Simulation summary

[GGA-PBE] Ni3CoSi8 (Pm-3m), V_Ni (q = 0) defect, 24-atom supercell: density of states within about 0.4 eV of the Fermi level = 0.275 states/eV per atom
[GGA-PBE] WC-type niobium nitride, Sn_Nb defect, doped with 25% tin and biaxially strained by +0.75% in the (0001) plane: density of states within about 0.4 eV of the Fermi level = 0.276 states/eV per atom
[GGA-PBEsol] WMoV2Li4O8 (P-1): density of states within about 0.4 eV of the Fermi level = 0.371 states/eV per atom, energy of mixing from Li2VMoO4 and Li2VWO4 in the C2/m structure = -1.942 meV/atom
[WC] Co2CuAu3In6 (P2/m): density of states within about 0.4 eV of the Fermi level = 0.512 states/eV per atom, spin polarisation near the Fermi level = -22.80 %, largest spin moment on one atom = 0.852 μB
[GGA-PBEsol] Ta3Hf2C5 (C2/m), V_Ta (q = 0) defect (site 2 of 2), 30-atom supercell: density of states within about 0.4 eV of the Fermi level = 0.220 states/eV per atom
[r²SCAN] TaW6Mo (R-3m): density of states within about 0.4 eV of the Fermi level = 0.362 states/eV per atom
[GGA-PBEsol] Co4NbTa (F-43m), Zn_Co defect, 1 out of 16: density of states within about 0.4 eV of the Fermi level = 1.393 states/eV per atom
[GGA-PBEsol] Ga3PAsSb (P3m1): density of states within about 0.4 eV of the Fermi level = 0.050 states/eV per atom